DFT results

compound	symmetry	functional	formation energy [eV per atom]
LuPdGa2	Cmcm	optB86b-vdW	-0.77